DFT results

Crystal; Symmetry; Functional; Remark; Result
tetragonal La12InSn3; P4/mmm; DFT (r2SCAN); metallic, and in good metals electrons carry most of the heat; "ratio of bulk to shear moduli (K/G) 1.61; speed of sound (longitudinal) 3.25 km s⁻¹; transverse speed of sound 1.89 km s⁻¹; average sound speed v_avg 2.10 km s⁻¹; T_D 196 K; minimal lattice thermal conductivity (k_min) 0.39 W m-1 K-1"
monoclinic Fe2Sb3Te; Pm; DFT (r2SCAN); -; "Te 5s PDOS per atom integrated over occupied states 1.8; occupied Te 5s band center relative to the Fermi level -11.98 eV; Te 5p PDOS per atom integrated over occupied states 4.2; occupied Te 5p band center relative to the Fermi level -3.80 eV"
monoclinic Cs2UO2Cl4; C2/m; r2SCAN+rVV10; -; energy offset between the first and second valence bands 0.02 eV
rhombohedral CaY2Cu2Al7; R-3m; DFT (r2SCAN); -; "L* (CIELAB colour) 82; CIELAB red-green coordinate a* -1; colour coordinate b* 1; CIELAB chroma C* 1"
orthorhombic BaLaPd2In4; Amm2; DFT (r2SCAN); -; "imaginary dielectric function ε_2 (interband only) at 0.5 eV 70; imaginary dielectric function ε_2 (interband only) at 0.75 eV 34; imaginary dielectric function ε_2 (interband only) at 1 eV 28; imaginary dielectric function ε_2 (interband only) at 1.25 eV 27; imaginary dielectric function ε_2 (interband only) at 1.5 eV 22; imaginary dielectric function ε_2 (interband only) at 2 eV 22"
monoclinic Mg2Ag3Zn2; C2/m; DFT (r2SCAN); -; "Drude plasma frequency 7.39 eV; root-mean-square Fermi velocity 11.6 ×10⁵ m/s; figure of merit ρ_0λ 10.8 ×10⁻¹⁶ Ω m²; minimum plasma frequency 7.26 eV; max. plasma freq. 7.52 eV; ρ_0λ along the best axis 10.7 ×10⁻¹⁶ Ω m²"
tetragonal Ti5IrZn2; I4/mmm; DFT (r2SCAN); -; magnetic moment 0.00 μB/atom
Ir2Al3; P-3m1; DFT (r2SCAN); -; "avg. Bader vol. (Ir) 30.2 Å^3; avg. Bader vol. (Al) 5.7 Å^3"